## SnCuCa (Imm2), relaxed using the r2SCAN functional, a the shortest axis and b the longest
r²SCAN+SOC + Boltzmann transport with a constant mean free path results
remark: the same calculation in r2SCAN missed its lab check; so anisotropic that a polycrystal's value can lie far from the mean
nH(295 K) from the magnitude of the mean Hall coefficient: 1.54 ×10²² cm⁻³
295 K Hall mobility per nm of MFP: 1.49 cm²/(V s)

## Mg2Pd (Fd-3m), r2SCAN structure
r²SCAN + Boltzmann transport with a constant mean free path results
remark: this method missed its lab check; the bands' parts of the mean Hall coefficient nearly cancel, so unequal scattering could change even its sign
nH(295 K) from the magnitude of the mean Hall coefficient: 9.95 ×10²² cm⁻³
295 K Hall mobility per nm of MFP: 0.379 cm²/(V s)